BaSrHfZrO6 (C2/c) by r2SCAN → atomic volume 14.2 Å^3/atom
SbGaSe2Te (C2/m, #12) by r2SCAN+rVV10 → density of states N(E) averaged over approximately E_F ± 0.2 eV 0.287 states/eV per atom
scandium aluminum nitride (ScAlN2) (P3m1, #156), (11-20) face, 10.0 Å film by revPBE → calculated lowest direct bandgap 2.450 eV
As2SeS2, sheet by HSE06 → calculated VBM–CBM gap 2.94 eV
Sn2SbBr (R-3m, #166) by PBE → a-axis lattice constant 4.501 Å, lattice constant c 22.11 Å, D_calc 5.640 g cm⁻³, mean NN distance 3.134 Å, average distance from Br to its 6 nearest neighbors 3.300 Å
cadmium mercury sulfide (CdHgS2) (Pmn21, #31), (100) face, 6.2 Å film by HSE06@PBE → ionisation energy 6.55 eV
ScInN2 (R-3m), neutral In-on-Sc antisite, 28-atom cell by LDA → calculated widest gap in the density of states around E_F 1.887 eV, calculated ε(lowest unoccupied) − ε(highest occupied) 1.887 eV
B2NP (R3m, #160), (11-20) face, 8.6 Å film by PBEsol (remark: doubtful: it includes the strain energy of another functional's geometry) → γ_surf 0.60 J/m2
indium gallium arsenide (In5GaAs6) (Cm, #8) by PBE → Debye temperature from elastic constants 243.1 K
Be2Cd2HgTe5 (R3m), (11-20) surface, 6.4 Å film by r2SCAN (remark: doubtful: it includes the strain energy of another functional's geometry) → γ_surf 0.18 J/m2
NaLiTaNbO6 (R3, #146), neutral sodium vacancy, 40-atom cell, from the pure elements by PBEsol → E_form 4.50 eV
MgSiO3 (P-1) by PBE0 → calculated widest gap in the density of states around E_F 7.053 eV, calculated ε(lowest unoccupied) − ε(highest occupied) 7.053 eV [expt.: MgSiO3 (enstatite, Pbca): band gap = 8.8 eV (300 K, normal-incidence specular reflectance)]